First-principles data

substrate-free Hf0.5Zr0.5O2 film 6 cation layers thick, cut parallel to the (001) plane of the monoclinic P21/c crystal, Hf and Zr in alternate planes, 2×1 cell, bare, doped with 1 Sr for Hf and 1 O vacancy per 53 Å² cell, dopants in the middle layers | r2SCAN+rVV10 (remark: not checked against measurements) | mean doping-induced bond-vector change in cation layer 1 from the face with the higher pre-doping vacuum level 0.28 Å | mean doping-induced bond-vector change in cation layer 2 from the face with the higher pre-doping vacuum level 0.53 Å | mean doping-induced bond-vector change in cation layer 3 from the face with the higher pre-doping vacuum level 0.74 Å | mean doping-induced bond-vector change in cation layer 4 from the face with the higher pre-doping vacuum level 0.26 Å | mean doping-induced bond-vector change in cation layer 5 from the face with the higher pre-doping vacuum level 0.09 Å | mean doping-induced bond-vector change in cation layer 6 from the face with the higher pre-doping vacuum level 0.06 Å
free-standing ZrO2 slab (parent phase: polar orthorhombic Pca21, orientation: (111), cation layers: 6), polar axis c, 1×2 cell, with 2 × (OH⁻ added on the positive face and H⁺ added on the negative face), doped with 1 Si for Zr per 92 Å² cell, dopants in the outermost cation layer at the polarization's negative face | r2SCAN+rVV10 (remark: not checked against measurements) | mean doping-induced bond-vector change in cation layer 1 from the positive polar face 0.00 Å | mean doping-induced bond-vector change in cation layer 2 from the positive polar face 0.00 Å | mean doping-induced bond-vector change in cation layer 3 from the positive polar face 0.01 Å | mean doping-induced bond-vector change in cation layer 4 from the positive polar face 0.03 Å | mean doping-induced bond-vector change in cation layer 5 from the positive polar face 0.10 Å | mean doping-induced bond-vector change in cation layer 6 from the positive polar face 0.30 Å